Simulation summary

AgAuZrMg (F-43m) / PBEsol / average DOS within approximately ±0.2 eV of the Fermi level: 0.447 states/eV per atom / ⟨vF⟩: 5.037 10⁵ m/s / shear modulus (VRH average): 38.75 GPa / Hill-averaged Young's modulus: 104.8 GPa / elastic constant C11: 144.2 GPa / elastic constant C12: 104.4 GPa
C15 V2Ta, +1.6% (111) biaxial strain / r2SCAN+D3(BJ)-ATM / average DOS within approximately ±0.2 eV of the Fermi level: 1.410 states/eV per atom / energy relative to the unstrained structure: 3.089 meV per atom / mean in-plane stress σ∥ (positive = tensile): 2.919 GPa
Ga2PdCaSi (Imm2) / HSE12+SOC / average DOS within approximately ±0.2 eV of the Fermi level: 0.239 states/eV per atom
HfZrGeN (P-6m2) / PBEsol / average DOS within approximately ±0.2 eV of the Fermi level: 0.362 states/eV per atom / shear modulus (VRH average): 83.36 GPa / Hill-averaged Young's modulus: 215.8 GPa / elastic constant C11: 248.3 GPa / elastic constant C12: 118.1 GPa / elastic constant C13: 143.3 GPa
PdPt (P-6m2) / PBEsol / average DOS within approximately ±0.2 eV of the Fermi level: 2.017 states/eV per atom / ⟨vF⟩: 2.781 10⁵ m/s / shear modulus (VRH average): 59.16 GPa / Hill-averaged Young's modulus: 164.3 GPa / elastic constant C11: 378.2 GPa / elastic constant C12: 214.3 GPa
Sc3N2 (P-3m1), +1.5% (0001) biaxial strain / HSE06 / average DOS within approximately ±0.2 eV of the Fermi level: 0.265 states/eV per atom / energy relative to the unstrained structure: 7.349 meV per atom / mean in-plane stress σ∥ (positive = tensile): 5.423 GPa
Hf2Sb (I4/mmm) / r2SCAN+SOC / average DOS within approximately ±0.2 eV of the Fermi level: 0.782 states/eV per atom / ⟨vF⟩: 3.002 10⁵ m/s
PdCu3 (R-3m) / r2SCAN / average DOS within approximately ±0.2 eV of the Fermi level: 0.334 states/eV per atom / ⟨vF⟩: 8.482 10⁵ m/s
MoTa4Ti (C2/m), -0.75% axial strain in the [100] direction / AM05 / average DOS within approximately ±0.2 eV of the Fermi level: 1.324 states/eV per atom
CrMoB2 (Amm2) / HSE06 / average DOS within approximately ±0.2 eV of the Fermi level: 0.369 states/eV per atom / ⟨vF⟩: 5.703 10⁵ m/s
Sn2Cu (Pnnm) / PBEsol / average DOS within approximately ±0.2 eV of the Fermi level: 0.379 states/eV per atom
Ta5Sc (Cmmm) / WC / average DOS within approximately ±0.2 eV of the Fermi level: 1.483 states/eV per atom
W4Ta (I4/mmm) / PBEsol / average DOS within approximately ±0.2 eV of the Fermi level: 0.324 states/eV per atom / shear modulus (VRH average): 141.3 GPa / Hill-averaged Young's modulus: 366.3 GPa / elastic constant C11: 511.2 GPa / elastic constant C12: 194.2 GPa / elastic constant C13: 196.8 GPa [measured: Ta0.2W0.8 (alloy, Im-3m): Young's modulus = 321 GPa (polycrystal, powder metallurgy, read from smoothed curve)]
ScSbS (P4/nmm) / SOGGA / average DOS within approximately ±0.2 eV of the Fermi level: 0.353 states/eV per atom / shear modulus (VRH average): 47.78 GPa / Hill-averaged Young's modulus: 116.4 GPa / elastic constant C11: 169.8 GPa / elastic constant C12: 51.07 GPa / elastic constant C13: 18.43 GPa
GaZn2PdBa (Imm2), P = 2 GPa / r2SCAN / average DOS within approximately ±0.2 eV of the Fermi level: 0.443 states/eV per atom
LuY2Cu (P4/mmm) / SCAN / average DOS within approximately ±0.2 eV of the Fermi level: 1.476 states/eV per atom / ⟨vF⟩: 2.496 10⁵ m/s
CsCl-type RuV, +1.5% (110) biaxial strain / r2SCAN / average DOS within approximately ±0.2 eV of the Fermi level: 1.586 states/eV per atom / ⟨vF⟩: 3.056 10⁵ m/s / energy relative to the unstrained structure: 7.163 meV per atom / mean in-plane stress σ∥ (positive = tensile): 5.514 GPa
RuCoNiAl3 (P4mm) / r2SCAN+rVV10 / average DOS within approximately ±0.2 eV of the Fermi level: 0.351 states/eV per atom
Zr6BSi2 (P-62m) / OFR2 / average DOS within approximately ±0.2 eV of the Fermi level: 0.815 states/eV per atom
CaSc2AlO (P4/mmm) / LAK / average DOS within approximately ±0.2 eV of the Fermi level: 0.523 states/eV per atom
Hf2ZrSe4Te2 (P3m1), at 3 GPa / HSE12 / average DOS within approximately ±0.2 eV of the Fermi level: 0.081 states/eV per atom
Al2CuCo (Imm2) / HSE06 / average DOS within approximately ±0.2 eV of the Fermi level: 0.219 states/eV per atom / ⟨vF⟩: 7.362 10⁵ m/s
Zr2Se (P-3m1), with the lattice vectors of Zr2S / PBEsol / average DOS within approximately ±0.2 eV of the Fermi level: 0.457 states/eV per atom / ⟨vF⟩: 3.598 10⁵ m/s
Sc4PAsBi2 (P2/m), at 1.5 GPa / LDA / average DOS within approximately ±0.2 eV of the Fermi level: 0.293 states/eV per atom